Simulation summary

crystal & space group & case & theory & remark & result \\
\hline
NbRuO₄ & Cmmm & - & DFT (LDA) & - & mean density of states in a window of roughly ±0.2 eV centred on EF 0.693 states/eV per atom; maximum local spin moment 0.000 μ_B \\
rock salt indium monotelluride & - & +1% (001) biaxial strain, out-of-plane dimension fixed & DFT-PBE & - & mean density of states in a window of roughly ±0.2 eV centred on EF 0.518 states/eV per atom; E_strain 1.706 meV/atom; mean in-plane normal stress in the tension-positive convention 0.842 GPa \\
Cu₃Al₂ & R3̄m & with the lattice vectors of Co₂Cu₃ & revTPSS & - & mean density of states in a window of roughly ±0.2 eV centred on EF 0.273 states/eV per atom \\
Ir₃Pd₃GeSi₂ & P6̄ & - & DFT-PBEsol & - & mean density of states in a window of roughly ±0.2 eV centred on EF 0.668 states/eV per atom \\
ReWTe₄ & P6̄m2 & at a pressure of 0.5 GPa & DFT (LDA) & - & mean density of states in a window of roughly ±0.2 eV centred on EF 0.588 states/eV per atom; maximum local spin moment 0.000 μ_B \\
PtRu₅NbTa & Pmm2 & - & DFT-r2SCAN & - & mean density of states in a window of roughly ±0.2 eV centred on EF 0.911 states/eV per atom \\
Ti₂Y₂O₃S₃ & P4̄m2 & - & DFT-PBE & - & mean density of states in a window of roughly ±0.2 eV centred on EF 0.511 states/eV per atom; spin polarization near the Fermi level -12.30 %; maximum local spin moment 0.171 μ_B \\
zirconium ditelluride & - & two-dimensional crystal, with the lattice vectors of TiTe₂ & DFT-r2SCAN & - & mean density of states in a window of roughly ±0.2 eV centred on EF 0.358 states/eV per atom \\
Co₆Ge₂Si & P6̄ & with the lattice vectors of Pt₆Ge₂Si & DFT-r2SCAN & - & mean density of states in a window of roughly ±0.2 eV centred on EF 0.695 states/eV per atom; spin polarization near the Fermi level -38.95 %; maximum local spin moment 1.571 μ_B \\
SiGe & I-4m2 & - & DFT-PBE & - & mean density of states in a window of roughly ±0.2 eV centred on EF 0.375 states/eV per atom; avg. Fermi velocity vF 13.12 10⁵ m/s \\
Ga₅Pb₃ & C222 & - & DFT-PBEsol & - & mean density of states in a window of roughly ±0.2 eV centred on EF 0.421 states/eV per atom \\
BaCaCu2Si2 & Pmm2 & - & DFT-PBEsol & - & mean density of states in a window of roughly ±0.2 eV centred on EF 0.579 states/eV per atom \\
NiMg & Pm3̄m & - & DFT-PBE & - & mean density of states in a window of roughly ±0.2 eV centred on EF 0.645 states/eV per atom; avg. Fermi velocity vF 4.776 10⁵ m/s; free-carrier plasma energy averaged over all directions 6.071 eV; directionally averaged resistivity–mean free path product 7.670 10⁻¹⁶ Ω m² \\
LaIrGe3 & I4mm & -1% biaxial strain in the (001) plane & DFT-PBEsol & - & mean density of states in a window of roughly ±0.2 eV centred on EF 0.293 states/eV per atom; E_strain 2.525 meV/atom; mean in-plane normal stress in the tension-positive convention -2.023 GPa \\
SnGe₃ & R3m & +1% (0001) biaxial strain, out-of-plane dimension fixed & DFT-PBEsol & - & mean density of states in a window of roughly ±0.2 eV centred on EF 0.075 states/eV per atom; E_strain 2.010 meV/atom; mean in-plane normal stress in the tension-positive convention 1.381 GPa \\
Zn₉Cd & Amm2 & at a pressure of 5 GPa & DFT-r2SCAN & - & mean density of states in a window of roughly ±0.2 eV centred on EF 0.183 states/eV per atom \\
AuCoC₄ & R3̄m & - & DFT (LDA) & - & mean density of states in a window of roughly ±0.2 eV centred on EF 0.399 states/eV per atom \\
TeMoO₆ & - & two-dimensional crystal, with the lattice vectors of WMoO₆ & DFT-PBEsol & doubtful & mean density of states in a window of roughly ±0.2 eV centred on EF 0.149 states/eV per atom \\
Zn₂Ta & Fd3̄m & with the lattice vectors of MgZn₂ & DFT-PBEsol & - & mean density of states in a window of roughly ±0.2 eV centred on EF 0.464 states/eV per atom \\
As₄S₃Te₃ & C2/m & with the lattice vectors of Sb₄S₃Te₃ & DFT-PBE & doubtful & mean density of states in a window of roughly ±0.2 eV centred on EF 0.111 states/eV per atom \\
Pt3NiGe2Si2 & Pm & +1% biaxial strain in the (100) plane & DFT-PBE & - & mean density of states in a window of roughly ±0.2 eV centred on EF 0.312 states/eV per atom; E_strain 1.958 meV/atom; mean in-plane normal stress in the tension-positive convention 1.775 GPa \\
Al₂NiCo & R3m & - & DFT-r2SCAN & - & mean density of states in a window of roughly ±0.2 eV centred on EF 0.658 states/eV per atom; avg. Fermi velocity vF 3.056 10⁵ m/s; spin polarization near the Fermi level -42.22 %; maximum local spin moment 1.638 μ_B \\
LaCeH6 & R-3m & -1.2% biaxial strain in the (11-20) plane & DFT-PBEsol & doubtful & mean density of states in a window of roughly ±0.2 eV centred on EF 0.893 states/eV per atom \\
SnPb & R3̄m & +3% biaxial strain parallel to (101̄0) & PW91 & - & mean density of states in a window of roughly ±0.2 eV centred on EF 0.556 states/eV per atom; avg. Fermi velocity vF 12.26 10⁵ m/s \\